Calculated properties

With HSE06 hybrid DFT, we obtain for a L12 MnNi3(311) slab (slab thickness = 4.2 Å) (remark: doubtful) a work function of 4.18 eV.
With r2SCAN meta-GGA, we obtain for O incorporated on the N sublattice (next to 5 In and 1 Sc) in ordered Sc0.5In0.5N [Pmma] (1 out of 16) a lattice constant a of 6.476 Å, a lattice constant b of 3.256 Å, a lattice constant c of 9.113 Å, a mean distance from the doped site to its 6 nearest neighbours of 2.352 Å and a change in volume per atom of 0.026 %.
Calculations on a neutral missing Se atom in Y2CuSe [P21/m] (cell size N_atoms = 32) with HSE06 hybrid DFT yield a density of states within about 0.4 eV of the Fermi level of 0.535 states/eV per atom.
With DFT (PBEsol), we obtain for neutral F in an interstitial position in Cd6SSe3Te2 [Cm] (pure-element reservoirs, 24-atom supercell) a formation energy of -1.77 eV.
With r²SCAN+SOC, we obtain for ScIrGa2 [P21/m] a density of states within about 0.2 eV of the Fermi level of 0.527 states/eV per atom.
Calculations on Mn incorporated on the Ti sublattice (site 1 of 3) in HfTi3C2N2 [P4mm] (1 out of 12) with r2SCAN meta-GGA yield a lattice constant a of 3.111 Å, a lattice constant c of 8.696 Å, a mean distance from the doped site to its 6 nearest neighbours of 2.249 Å and a change in volume per atom of 0.553 %.
Calculations on IrCoGe4 [P4/mmm] with DFT (PBEsol) yield an elastic constant C33 of 206.0 GPa, an elastic constant C44 of 38.48 GPa, a Poisson's ratio (Hill average) of 0.386, a longitudinal speed of sound in a polycrystal of 4.543 km/s, a transverse speed of sound in a polycrystal of 1.955 km/s and an elastic Debye temperature of 261.8 K.
With HSE06 hybrid DFT, we obtain for a freestanding sheet of V2CdCl6 [C2/m] (number of layers: 1) (remark: not the ground state) a magnetic moment of 0.67 μB/atom.
With r2SCAN meta-GGA, we obtain for Mg incorporated on the Co sublattice in CoPO4 [Pnma] (1 out of 8) (remark: not the ground state) a lattice constant a of 9.619 Å, a lattice constant b of 5.838 Å, a lattice constant c of 4.820 Å, a mean distance from the doped site to its 6 nearest neighbours of 2.085 Å and a change in volume per atom of 0.339 %.
With MS1, we obtain for a thin film exposing the (100) face of Ca2Pd2Bi (~8 Å thick, indexed on the ordered crystal's axes, outermost Ca replaced by Sr) (remark: doubtful) a density of states within about 0.2 eV of the Fermi level of 0.380 states/eV per atom.
With rev-vdW-DF2, we obtain for a sheet of Sn2PtS6 [C2/m] (2 layers) an electron effective mass of 0.44 m_e.
With PBEsol+DMFT, we obtain for Sc substituting for Y in Y4PdGa12 [Im-3m] (25% Sc) a largest lasting moment of a d shell in the paramagnet of 0.000 μB and a largest instantaneous moment of a d shell of 0.774 μB.
Calculations on a thin film exposing the (010) face of Nb5Ni (thickness ≈ 13 Å, indexed as {110} in the underlying cubic cell) with HISS+SOC yield a computed band gap of 0.00 eV.
Calculations on the (110) surface of Hf2MoRu [P4/mmm] (9.1 Å film) with PET-OMat-S (machine-learned potential) yield a surface energy of 2.07 J/m2.
With PBEsol+DMFT, we obtain for C substituting for N in V3Ga2N [P4132] (1 in 4) a largest lasting moment of a d shell in the paramagnet of 0.240 μB and a largest instantaneous moment of a d shell of 1.845 μB.
With DFT (PBEsol), we obtain for Ga incorporated on the Zn sublattice in La2Zn2AsSbO2 [P4mm] (6.25% Ga substitution) a computed gap between filled and empty levels of 0.000 eV.
Calculations on W incorporated on the Re sublattice in ReO2F3 [P21/c] (1 out of 8) with rVV10 yield a net spin moment of the cell of 1 μB and a largest spin moment on one atom of 0.520 μB.
With MACE-MPA-0 (machine-learned potential), we obtain for an alpha-quartz GeO2(10-11) slab [P3121] (slab thickness = 6.9 Å) a surface energy of 1.11 J/m2.
With SevenNet-0 (machine-learned potential), we obtain for As incorporated on the Si sublattice in Co2AlSi [Fm-3m] (1 out of 8) a substitution energy of 1.32 eV.
Calculations on a neutral Pt-on-Sb antisite in LiMgPtSb [F-43m] (32-atom cell) with vdW-DF yield a density of states within about 0.4 eV of the Fermi level of 0.201 states/eV per atom.
With DFT-LDA, we obtain for CsCl-type PdCu (remark: doubtful: the average over energy may be far from the value at the Fermi level itself, and can even change the other way) a density of states within about 0.4 eV of the Fermi level of 1.173 states/eV per atom.
With SG4, we obtain for Sr2Ni6Sn [C2/m] a volume of 16.4 Å³/atom.
With PBEsol+DMFT, we obtain for NbCrB2 [Pm] a largest lasting moment of a d shell in the paramagnet of 0.245 μB, a largest instantaneous moment of a d shell of 1.893 μB and a mass enhancement of the quasiparticles of 1.203.
With HISS, we obtain for a BaY2NiO5(100) slab [Immm] (slab thickness = 3.7 Å) (remark: not the ground state) a magnetic moment of 0.22 μB/atom.